Calculated properties

PBE+D3(BJ) run on TaBiS2Se2 [Cm, monoclinic] finished: density of electronic states g(E) within roughly 0.2 eV on either side of the Fermi level = 0.258 states/eV per atom
revTPSS run on TaMoS3Se [P3m1] (remark: doubtful) finished: density of electronic states g(E) within roughly 0.4 eV on either side of the Fermi level = 0.341 states/eV per atom
GGA-PBE run on VLuS4 [I41/amd, tetragonal] (remark: doubtful: it includes the strain energy of another functional's geometry) finished: formation enthalpy = -1.15 eV atom⁻¹
PET-MAD-S 1.6 (machine-learned potential) run on Hg3Cd2MgTe6 [P3m1, trigonal] finished: incompressibility = 38 GPa